MoI<sub>3</sub> adsorbed on the Mo (111) facet was studied in detailed balance with unit sticking on RPBE//rev-vdW-DF2 (remark: the same calculation in rev-vdW-DF2 missed its lab check on binding energies), where its log10 k<sub>des</sub> (s⁻¹) at 200 °C equals -49.3, its log10 k<sub>des</sub> (s⁻¹) at 300 °C equals -37.5 and its log10 k<sub>des</sub> (s⁻¹) at 400 °C equals -29.3.